Ge on the Al site in Al$_2$CuAgS$_4$ (No. 121) (1 in 8) was studied in DFT (PBEsol) (remark: doubtful), where its net spin moment of the cell equals 0.101 μB and its largest spin moment on one atom equals 0.017 μB.
Pd on the Pt site in Ag$_3$Pt (No. 187) (1 in 9) was studied in HISS, where its density of states within about 0.4 eV of the Fermi level equals 0.265 states/eV per atom.